When the reaction of aqueous OH⁻ with the arsenic-doped oxide model cluster SiF$_{3}$-OAs(OH)$_{2}$ that breaks the Si–O bond (associative attack at 1 molar etchant, with 3 more water molecules included explicitly) is calculated with PBE0-D3(BJ)/SMD//B3LYP-D4 (remark: this method missed its lab check), the maximum Gibbs energy rise from the reactants or any minimum to a later transition state at 25 °C is 60.6 kJ/mol and the log10 k (Eyring, per bond, k in s⁻¹, 25 °C, 1 M etchant) is 2.2.
When the Si(GeH$_{3}$)$_{2}$(OH)-SiH$_{3}$ + H$_{2}$O$_{2}$ reaction in water (Si-Si bond oxidation, SiGe cluster model) (1 M etchant, +3 explicit H2O, multi-step oxidation) is calculated with LC-ωPBE-D3(BJ)/SMD//B3LYP-D4 (remark: this method missed its lab check), the maximum Gibbs energy rise from the reactants or any minimum to a later transition state at 25 °C is 135.0 kJ/mol and the log10 k (Eyring, per bond, k in s⁻¹, 25 °C, 1 M etchant) is -10.9.
When the aqueous oxidation of the Si-H bond of Si(SiH3)(OH)2-H (a cluster model of silicon) by HO2⁻ (3 further explicit waters, etchant at 1 mol/L, multistep oxidation) is calculated with PBE0-D3(BJ)/SMD//B3LYP-D4 (remark: this method missed its lab check), the maximum Gibbs energy rise from the reactants or any minimum to a later transition state at 25 °C is 53.7 kJ/mol and the log10 k (Eyring, per bond, k in s⁻¹, 25 °C, 1 M etchant) is 3.4.
We ran PBE0-D3(BJ)/SMD//B3LYP-D4 on the aqueous cleavage of the Si-O bond of SiF2-O in the ring SiF2O(SiH2O) (a cluster model of strained SiO2) by water (+3 explicit H2O, pure H2O, associative) (remark: this method missed its lab check; rough, as its top isn't a saddle) and found that its maximum Gibbs energy rise from the reactants or any minimum to a later transition state at 25 °C is 23.9 kJ/mol and its lg(k/s⁻¹) per bond from Eyring theory in pure H2O at 25 °C is 8.6.
We ran ωB97M-V/C-PCM//B3LYP-D4 on the aqueous cleavage of the Si-H bond of Si(NH2)3-H (a cluster model of hydrogen-rich nitride or polysilazane) by OH⁻ (3 additional explicit water molecules, 1 M etchant, associative pathway, not the lowest path found) (remark: this method missed its lab check) and found that its maximum Gibbs energy rise from the reactants or any minimum to a later transition state at 25 °C is 66.2 kJ/mol.
When the aqueous cleavage of the Hf-O bond of Hf(OH)3-OZr(OH)3 (a cluster model of doped or mixed HfO2) by F⁻ (plus 3 explicit H2O, etchant conc. 1 M, route beginning with attachment of the incoming group to the metal) is calculated with ωB97M-V/C-PCM//B3LYP-D4 (remark: this method missed its lab check; the metal has fewer neighbors than in many solids, so may react far more easily than its film; the metal may hold too few waters; ωB97M-V's barriers on metals are below measured ones; forms with a further bridge, which can be much lower, were left out), the maximum Gibbs energy rise from the reactants or any minimum to a later transition state at 25 °C is 72.3 kJ/mol and the log10 k (Eyring, per bond, k in s⁻¹, 25 °C, 1 M etchant) is 0.1.
We ran PBE0-D3(BJ)/SMD//B3LYP-D4 on the aqueous cleavage of the Si-Si bond of SiF-Si at a corner of a ten-atom cage cut from silicon and capped with H, as on a (111) face (a cluster model of silicon) by F⁻ (associative attack at 1 molar etchant, with 3 more water molecules included explicitly) (remark: this method missed its lab check; rough, as its top isn't a saddle; B3LYP-D4 and ωB97M-V disagree, so the saddle may be misplaced) and found that its maximum Gibbs energy rise from the reactants or any minimum to a later transition state at 25 °C is 86.9 kJ/mol and its log10 k (Eyring, per bond, k in s⁻¹, 25 °C, 1 M etchant) is -2.4.
We ran LC-ωPBE-D3(BJ)/SMD//B3LYP-D4 on the aqueous cleavage of the In-O bond of In(OH)2(H2O)-OIn(OH)2(H2O) (a cluster model of In2O3) by two HF (3 further explicit waters, etchant at 1 mol/L, its parts already together, a path on which the metal first binds the new group) (remark: this method missed its lab check; the metal has fewer neighbors than in many solids, so may react far more easily than its film; the metal may hold too few waters; ωB97M-V's barriers on metals are below measured ones; forms with a further bridge, which can be much lower, were left out) and found that its maximum Gibbs energy rise from the reactants or any minimum to a later transition state at 25 °C is 37.9 kJ/mol and its log₁₀(k$_{TST}$/s⁻¹) per bond (25 °C, [preassociated etchant] = 1 M) is 6.1.
When the aqueous cleavage of the Si-O bond of Si(CH3)(OH)2-OSiH3 (a cluster model of a low-k organosilicate) by water (helped by NH4⁺) (associative attack at 1 molar etchant, with 3 more water molecules included explicitly) is calculated with ωB97M-V/C-PCM//B3LYP-D4 (remark: this method missed its lab check), the maximum Gibbs energy rise from the reactants or any minimum to a later transition state at 25 °C is 121.7 kJ/mol and the log10 k (Eyring, per bond, k in s⁻¹, 25 °C, 1 M etchant) is -8.5.
When the Si–H bond-breaking reaction of Si(OH)F$_{2}$-H with water in the aqueous phase (3 additional explicit water molecules, pure water, associative pathway, not the lowest one found) is calculated with PBE0-D3(BJ)/SMD//B3LYP-D4 (remark: this method missed its lab check), the maximum Gibbs energy rise from the reactants or any minimum to a later transition state at 25 °C is 69.5 kJ/mol.
We ran ωB97M-V/SMD//B3LYP-D4 on the aqueous cleavage of the Si-O bond of Si(OH)3-OSi(OH)3 (a cluster model of SiO2) by H2O2 (keeping its O-O bond) (3 further explicit waters, etchant at 1 mol/L, an alternative to the lowest path found, associative path) (remark: this method missed its lab check) and found that its maximum Gibbs energy rise from the reactants or any minimum to a later transition state at 25 °C is 86.1 kJ/mol.
We ran PBE0-D3(BJ)/SMD//B3LYP-D4 on the aqueous cleavage of the Ge-Te bond of GeH2(OH)-TeGeH3 (a cluster model of GeTe) by HCl (3 further explicit waters, etchant at 1 mol/L, its parts already together, direct path with no adduct) (remark: this method missed its lab check) and found that its maximum Gibbs energy rise from the reactants or any minimum to a later transition state at 25 °C is 52.0 kJ/mol and its log₁₀(k$_{TST}$/s⁻¹) per bond (25 °C, [preassociated etchant] = 1 M) is 3.7.
We ran LC-ωPBE-D3(BJ)/SMD//B3LYP-D4 on the wet-etch step in which aqueous HCl breaks the Si-H bond of Si(OSiH$_{3}$)$_{3}$-H (cluster model for native oxide on silicon) (3 extra explicit H2O, [preassociated etchant] = 1 M, direct route, no adduct) (remark: this method missed its lab check) and found that its maximum Gibbs energy rise from the reactants or any minimum to a later transition state at 25 °C is 130.6 kJ/mol and its log₁₀(k$_{TST}$/s⁻¹) per bond (25 °C, [preassociated etchant] = 1 M) is -10.1.
When the aqueous oxidation of the Si-H bond of Si-H on the dimer of a nine-atom cage cut from Si(100) and capped with H (a cluster model of silicon) by peracetic acid (3 further explicit waters, etchant at 1 mol/L, one-step oxidation) is calculated with ωB97M-V/C-PCM//B3LYP-D4 (remark: this method missed its lab check; B3LYP-D4 and ωB97M-V disagree, so the saddle may be misplaced; probably too high, as this functional overestimates saddles with a long O-O bond), the maximum Gibbs energy rise from the reactants or any minimum to a later transition state at 25 °C is 147.1 kJ/mol and the log10 k (Eyring, per bond, k in s⁻¹, 25 °C, 1 M etchant) is -13.0.
We ran LC-ωPBE-D3(BJ)/SMD//B3LYP-D4 on aqueous Si-O bond rupture in the Si(NHSiH$_{3}$)(OSiH$_{3}$)(OH)-OSiH$_{3}$ cluster model of Si oxynitride with F⁻ as the etching species (associative attack at 1 molar etchant, with 3 more water molecules included explicitly) (remark: this method missed its lab check) and found that its maximum Gibbs energy rise from the reactants or any minimum to a later transition state at 25 °C is 78.1 kJ/mol and its log10 k (Eyring, per bond, k in s⁻¹, 25 °C, 1 M etchant) is -0.9.
When the reaction of the HF$_{2}$⁻ anion with Si(OH)$_{3}$–OSiH$_{3}$ (model compound for SiO$_{2}$) that cleaves the Si–O linkage in water (2 additional explicit water molecules, 1 M etchant, associative pathway, not the lowest path found) is calculated with PBE0-D3(BJ)/SMD//B3LYP-D4 (remark: this method missed its lab check), the maximum Gibbs energy rise from the reactants or any minimum to a later transition state at 25 °C is 51.5 kJ/mol.
We ran r2SCAN-D4/SMD//B3LYP-D4 on the breaking of the germanium-germanium bond in GeH(OH)$_{2}$-GeH$_{3}$ (a molecular model of germanium) by the OH⁻ ion in water (associative attack at 1 molar etchant, with 3 more water molecules included explicitly) (remark: this method missed its lab check; ωB97M-V's barriers for Ge and SiGe are far above those from measured etch rates) and found that its maximum Gibbs energy rise from the reactants or any minimum to a later transition state at 25 °C is 61.9 kJ/mol and its log10 k (Eyring, per bond, k in s⁻¹, 25 °C, 1 M etchant) is 2.0.
We ran ωB97M-V/C-PCM//B3LYP-D4 on Si–N bond rupture upon H3PO4 attack on the silicon nitride model compound Si(NH2)3-NHSi(OH)3 in aqueous media (1 M etchant, 3 more waters treated explicitly, associative channel, distinct from the lowest-lying path found) (remark: this method missed its lab check; ωB97M-V's Si-N barriers are far below those from measured etch rates) and found that its maximum Gibbs energy rise from the reactants or any minimum to a later transition state at 25 °C is 63.6 kJ/mol.
When the P-O bond-breaking step in PSG wet etching by aqueous OH⁻ (cluster model PO(OH)$_{2}$-OSi(OH)$_{3}$) (direct mechanism with no adduct intermediate, 3 additional explicit waters, etchant concentration 1 mol/L) is calculated with ωB97M-V/C-PCM//B3LYP-D4 (remark: this method missed its lab check), the maximum Gibbs energy rise from the reactants or any minimum to a later transition state at 25 °C is 128.2 kJ/mol and the log10 k (Eyring, per bond, k in s⁻¹, 25 °C, 1 M etchant) is -9.7.
We ran ωB97M-V/C-PCM//B3LYP-D4 on the aqueous cleavage of the Ge-O bond of Ge(OH)3-OSiH3 (a cluster model of SiGe's oxide) by two HF (3 further explicit waters, etchant at 1 mol/L, its parts already together, a second alternative to the lowest path found, associative path) (remark: this method missed its lab check) and found that its maximum Gibbs energy rise from the reactants or any minimum to a later transition state at 25 °C is 47.5 kJ/mol.
We ran PBE0-D3(BJ)/SMD//B3LYP-D4 on Si–Ge bond cleavage in SiF$_{3}$-GeH$_{3}$ (a cluster model of SiGe) by F⁻ in aqueous solution (associative attack at 1 molar etchant, with 3 more water molecules included explicitly) (remark: this method missed its lab check; ωB97M-V's barriers for Ge and SiGe are far above those from measured etch rates) and found that its maximum Gibbs energy rise from the reactants or any minimum to a later transition state at 25 °C is 55.7 kJ/mol and its log10 k (Eyring, per bond, k in s⁻¹, 25 °C, 1 M etchant) is 3.0.
We ran r2SCAN-D4/SMD//B3LYP-D4 on the aqueous cleavage of the Si-O bond of SiF2-O in the ring SiF2O(SiH2O)4 (a cluster model of SiO2) by OH⁻ (associative attack at 1 molar etchant, with 3 more water molecules included explicitly) (remark: this method missed its lab check) and found that its maximum Gibbs energy rise from the reactants or any minimum to a later transition state at 25 °C is 55.1 kJ/mol and its log10 k (Eyring, per bond, k in s⁻¹, 25 °C, 1 M etchant) is 3.1.
When the aqueous cleavage of the Si-O bond of SiF3-OSi(OH)3 (a cluster model of SiO2) by water (helped by ethylenediamine) (3 further explicit waters, etchant at 1 mol/L, associative path) is calculated with r2SCAN-D4/SMD//B3LYP-D4 (remark: this method missed its lab check), the maximum Gibbs energy rise from the reactants or any minimum to a later transition state at 25 °C is 42.5 kJ/mol and the log10 k (Eyring, per bond, k in s⁻¹, 25 °C, 1 M etchant) is 5.4.
We ran ωB97M-V/SMD//B3LYP-D4 on the aqueous cleavage of the Si-O bond of Si(OSi(OH)3)2F-OSi(OH)3 (a cluster model of SiO2) by HF2⁻ (associative attack at 1 molar etchant, with 3 more water molecules included explicitly) (remark: this method missed its lab check) and found that its maximum Gibbs energy rise from the reactants or any minimum to a later transition state at 25 °C is 52.1 kJ/mol, its log10 k (Eyring, per bond, k in s⁻¹, 25 °C, 1 M etchant) is 3.7 and its per-bond log_10(k$_{TST}$/L mol⁻¹ s⁻¹) at 25 °C in the dilute limit is 5.9.
We ran ωB97M-V/SMD//B3LYP-D4 on the aqueous oxidation of the Ge-Ge bond of GeH2(GeH3)-GeH3 (a cluster model of germanium) by H2O2 with F⁻ (3 more explicit waters, c(etchant) = 1 mol/L, etchant preassembled, oxidation in one step) (remark: this method missed its lab check; probably too high, as this functional overestimates saddles with a long O-O bond; ωB97M-V's barriers for Ge and SiGe are far above those from measured etch rates) and found that its maximum Gibbs energy rise from the reactants or any minimum to a later transition state at 25 °C is 171.9 kJ/mol and its log₁₀(k$_{TST}$/s⁻¹) per bond (25 °C, [preassociated etchant] = 1 M) is -17.3.
We ran ωB97M-V/C-PCM//B3LYP-D4 on the aqueous cleavage of the Si-Si bond of SiH2(OH)-Si(SiH3)3 (a cluster model of silicon) by HF2⁻ (3 further explicit waters, etchant at 1 mol/L, associative path) (remark: this method missed its lab check) and found that its maximum Gibbs energy rise from the reactants or any minimum to a later transition state at 25 °C is 50.6 kJ/mol and its log10 k (Eyring, per bond, k in s⁻¹, 25 °C, 1 M etchant) is 3.9.
When the aqueous cleavage of the Si-O bond of Si(OH)3-OHf(OH)3 (a cluster model of a silicate of Hf) by HF2⁻ (3 further explicit waters, etchant at 1 mol/L, associative path) is calculated with ωB97M-V/SMD//B3LYP-D4 (remark: this method missed its lab check; the metal has fewer neighbors than in many solids, so may react far more easily than its film; the metal may hold too few waters; forms with a further bridge, which can be much lower, were left out), the maximum Gibbs energy rise from the reactants or any minimum to a later transition state at 25 °C is 51.5 kJ/mol and the log10 k (Eyring, per bond, k in s⁻¹, 25 °C, 1 M etchant) is 3.8.
We ran PBE0-D3(BJ)/SMD//B3LYP-D4 on the aqueous cleavage of the Si-Si bond of Si(GeH3)(SiH3)(OH)-SiH3 (a cluster model of SiGe) by HF (3 further explicit waters, etchant at 1 mol/L, associative path) (remark: this method missed its lab check) and found that its maximum Gibbs energy rise from the reactants or any minimum to a later transition state at 25 °C is 94.7 kJ/mol and its log10 k (Eyring, per bond, k in s⁻¹, 25 °C, 1 M etchant) is -3.8.
We ran ωB97M-V/C-PCM//B3LYP-D4 on the Si–O bond-breaking reaction in the etching of SiGe oxide by aqueous HF with H$_{3}$O⁺, modeled by the SiF$_{3}$-OGe(OH)$_{3}$ cluster (extra explicit H2O: 3, etchant: 1 mol/L, preassociated, mechanism: associative) (remark: this method missed its lab check) and found that its maximum Gibbs energy rise from the reactants or any minimum to a later transition state at 25 °C is 59.6 kJ/mol and its log₁₀(k$_{TST}$/s⁻¹) per bond (25 °C, [preassociated etchant] = 1 M) is 2.3.
When the reaction of the H$_{2}$F$_{3}$⁻ anion with Si(OSiH$_{3}$)$_{2}$F–OSiH$_{3}$ (model compound for SiO$_{2}$) that cleaves the Si–O linkage in water (3 additional explicit water molecules, 1 M etchant, associative pathway, not the lowest path found) is calculated with ωB97M-V/C-PCM//B3LYP-D4 (remark: this method missed its lab check), the maximum Gibbs energy rise from the reactants or any minimum to a later transition state at 25 °C is 58.8 kJ/mol.
We ran r2SCAN-D4/SMD//B3LYP-D4 on the reaction of the OH⁻ anion with Si(CH$_{3}$)(NH$_{2}$)$_{2}$–NHSiH$_{3}$ (model compound for SiCN) that cleaves the Si–N linkage in water (associative attack at 1 molar etchant, with 3 more water molecules included explicitly) (remark: this method missed its lab check; ωB97M-V's Si-N barriers are far below those from measured etch rates) and found that its maximum Gibbs energy rise from the reactants or any minimum to a later transition state at 25 °C is 63.6 kJ/mol and its log10 k (Eyring, per bond, k in s⁻¹, 25 °C, 1 M etchant) is 1.7.
When Si–N bond cleavage in Si(NH$_{2}$)$_{2}$F-NHSiH$_{3}$ (a silicon nitride cluster model) by HF$_{2}$⁻ with NH$_{4}$⁺ in aqueous solution (extra explicit H2O: 3, etchant: 1 mol/L, preassociated, mechanism: associative) is calculated with ωB97M-V/C-PCM//B3LYP-D4 (remark: this method missed its lab check; probably overstates the barrier, as another protonated group would leave first; another path, with a much lower barrier, may be taken instead; ωB97M-V's Si-N barriers are far below those from measured etch rates), the maximum Gibbs energy rise from the reactants or any minimum to a later transition state at 25 °C is 58.7 kJ/mol and the log₁₀(k$_{TST}$/s⁻¹) per bond (25 °C, [preassociated etchant] = 1 M) is 2.5.